Calculated properties

| compound | space group | case | method | remark | result |
|---|---|---|---|---|---|
| gaseous InMe(hfac)⁺ | - | singlet, cation of: (hexafluoroacetylacetonato)(methyl)indium | ωB97X-D3(BJ) | - | centre-to-ligand In–C distance 2.084 Å; centre-to-ligand In–O distance 2.050 Å; θ_min(C–In–O) 136 deg; widest C–In–O angle 137 deg; O–In–O valence angle 88 deg |
| the hcp Ru(0001) / C11b MoSi2(110) junction | - | listed from the bottom up, matched at 3:1 surface cells, strained by up to 1.9%, close-packed rows parallel | r2SCAN | an idealized interface | net Bader charge per unit area of the lower Ru -3.6 e/nm²; net areal Bader charge of the upper MoSi₂ layer 3.6 e/nm² |
| SiBrCl₃ on Si-terminated C54-TiSi₂(111) | - | - | optB88-vdW//rev-vdW-DF2 | the same calculation in rev-vdW-DF2 missed its lab check | adsorption energy E_ads (negative = bound) -0.53 eV; formation energy relative to HCl(g), SiH₄(g), HBr(g) and H₂(g) -3.73 eV |
| bare (110) face of tungsten | - | HfCl4 adsorbed on a full inhibitor layer of acetic acid (bound by AcOH → C2H3O2* + ½ H2; 7.4 per nm²), 1.48 nm² cell, gas at 10 Pa | transition-state theory on rev-vdW-DF2//r²SCAN+rVV10 | not checked against measurements; with estimated vibrations | common logarithm of the fraction of sites occupied by the intact molecule at equilibrium at 250 °C, disregarding reactions -7.1 |
| the gas-phase dissociative ionization e⁻ + LaCl3(PH3) → LaCl3⁺ + PH3 + 2 e⁻ | - | - | ωB97M-V//ωB97X-D3(BJ) | not checked against measurements | reaction threshold energy from thermochemistry at 0 K 10.76 eV |
| RuO₄ adsorbed on OH-terminated 4H-SiC(0001), with one OH on each top Si atom | - | coverage 1.02 per nm², intact | r²SCAN+rVV10 | the gap nearly closes, so it's sensitive to the cell and method; an idealized termination | deformation energy of the surface 0.03 eV; ΔE_def of the adsorbate 0.01 eV; adsorbate-surface interaction energy relative to the deformed fragments -0.44 eV; nonlocal dispersion contribution to the adsorption energy -0.23 eV; ΔE_ZPE on adsorption 0.02 eV; harmonic wavenumber of the highest-frequency adsorbate mode 985 cm^-1 |
| Me-amd/Ru(10-11) adlayer system | - | 1.59 nm² cell, Me-amd: N,N'-dimethylacetamidinate | rev-vdW-DF2 | not checked against measurements; at best metastable in rev-vdW-DF2; a forced packing, past saturation | ΔEf per adsorbate at θ = 5.0 nm⁻² (ref. CH₄(g), NH₃(g), H₂(g)) 4.32 eV |
| MoF₃ on Si-terminated tetragonal MoSi₂(112) | - | - | rev-vdW-DF2 | this method missed its lab check | adsorption energy E_ads (negative = bound) -3.54 eV; E_form (ref. Mo(s), HF(g), H₂(g)) -2.03 eV |
| Os2Al3 | I4/mmm | randomly placed Al atoms on Os sites, 6.0 per 100 lattice sites, or 15% of the Os sites | r²SCAN on PBEsol geometries | - | N(EF) 0.27 states/(eV atom) |
| Si₀.₅Ge₀.₅(001) 2×1 surface with spectator H adatoms away from the reaction site, its in-plane lattice fixed to that of Si (−2.0% strain) | - | reaction SiH2Cl2(g) → SiH2Cl* + Cl* (dissociative adsorption; SiH2Cl goes to the Ge atom and Cl to the Si atom) at the two atoms of one dimer (bare Si and bare Ge), 2.36 nm² cell | HSE06-D3(BJ)//r²SCAN+rVV10 with a ωB97M-V cluster correction | not checked against measurements; one random arrangement of the alloy | precursor-state adsorption energy before reaction (negative = bound) -0.53 eV; ΔE_rxn from the separated reactants to the product -2.21 eV |
| monoclinic InGaZnO₄ | P2/m | gallium-site manganese, Ga and Zn ordered in rows, charge 0, spin 2, about Cs symmetry, nucleus: Mn with 5 O at 1.90 to 1.97 Å, part of the defect and with the most spin | HSE06 | transition-metal guests' couplings missed their lab check; the orbital term is left out, and may be large | manganese-55 hyperfine tensor eigenvalue closest to zero -95.0 MHz; intermediate-magnitude principal value of the ⁵⁵Mn hyperfine tensor -103 MHz; largest-magnitude principal value of the ⁵⁵Mn hyperfine tensor -199 MHz; ⁵⁵Mn A_iso (core-polarisation contribution) -240 MHz |
| wurtzite GaN | P6₃mc | molybdenum interstitial, net spin 0 μB at charge +4 and 1 μB at charge +3, in a metastable form at charge +3 | HISS | a lower electronic state was found; an unsure charge correction; such values missed their lab check | photon energy of vertical emission on electron capture at charge +4, if radiative 1.65 eV; vertical excitation energy from the VBM to the defect level, initial charge state +4 2.41 eV |